crystal & space group & theory & separation of the closest pair of atoms [Å] \\
\hline
LiAgCo$_{2}$O$_{4}$ & C2/m & PBEsol & 1.900 \\